Simulation summary

Interstitial O in alpha-Al2O3 [R-3c] (charge -1, spin 1/2, about C2 symmetry, nucleus: Al with 6 O at 1.86 to 1.99 Å, 2.78 Å from the atom with the most spin, mean of 2 alike) was studied in r²SCAN on HSE06 geometries (remark: this charge is never the stable one; the isotropic part lacks core polarization), where its isotropic ²⁷Al HFCC equals -0.55 MHz and its ²⁷Al anisotropic hyperfine constant b (A∥ = a + 2b) equals 0.54 MHz. A Ge-for-N substitution in AlN (aluminium nitride) (charge 0, spin 1/2, about C1 symmetry, nucleus: Al with 3 N at 1.85 to 1.89 Å and 1 Ge at 2.27 Å, 2.27 Å from the atom with the most spin) was studied in PBEsol on HSE06 geometries (remark: the isotropic part lacks core polarization), where its isotropic ²⁷Al HFCC equals 63.4 MHz and its ²⁷Al anisotropic hyperfine constant b (A∥ = a + 2b) equals 12.5 MHz. An Al-for-Ti substitution next to an O-site vacancy in rutile titania (charge 0, spin 1/2, about C1 symmetry, nucleus: Al with 5 O at 1.76 to 1.95 Å, part of the defect, 2.87 Å from the atom with the most spin) was studied in hybrid DFT (HSE06) (remark: the isotropic part lacks core polarization), where its isotropic ²⁷Al HFCC equals 22.5 MHz and its ²⁷Al anisotropic hyperfine constant b (A∥ = a + 2b) equals 0.57 MHz. A substitutional Al dopant next to a substitutional In dopant in Si (elemental silicon) (charge -1, spin 1/2, about C3v symmetry, nucleus: Al with 3 Si at 2.39 to 2.40 Å and 1 In at 2.71 Å, part of the defect and with the most spin) was studied in PBEsol on HSE06 geometries (remark: the isotropic part lacks core polarization), where its isotropic ²⁷Al HFCC equals 41.8 MHz and its ²⁷Al anisotropic hyperfine constant b (A∥ = a + 2b) equals 26.0 MHz. Within hybrid DFT (HSE06), an Al-for-Si substitution next to a C-for-Si substitution in alpha-quartz silicon dioxide (charge 0, spin 1/2, about C1 symmetry, nucleus: Al with 4 O at 1.70 to 1.84 Å, part of the defect, 3.62 Å from the atom with the most spin) (remark: the isotropic part lacks core polarization) is found to have an isotropic ²⁷Al HFCC of -0.22 MHz and a ²⁷Al anisotropic hyperfine constant b (A∥ = a + 2b) of 0.44 MHz. Within DD-PBE0 on HSE06 geometries, an Al-for-Si substitution next to a N-site vacancy in sinoite (disilicon dinitride oxide) (charge -1, spin 1/2, about C1 symmetry, nucleus: Al with 1 O at 1.73 Å and 2 N at 1.85 to 1.86 Å, part of the defect, 2.69 Å from the atom with the most spin) (remark: the isotropic part lacks core polarization) is found to have an isotropic ²⁷Al HFCC of -42.0 MHz and a ²⁷Al anisotropic hyperfine constant b (A∥ = a + 2b) of 5.31 MHz. Within r²SCAN on HSE06 geometries, an Al-for-Si substitution next to an interstitial H atom in 4H-carborundum (4H polytype, charge -1, spin 1/2, on the quasi-cubic site of Si, about Cs symmetry, nucleus: Al with 4 C at 1.97 to 1.99 Å, part of the defect, 2.38 Å from the atom with the most spin) (remark: this charge is never the stable one; the isotropic part lacks core polarization) is found to have an isotropic ²⁷Al HFCC of 28.2 MHz and a ²⁷Al anisotropic hyperfine constant b (A∥ = a + 2b) of 1.94 MHz.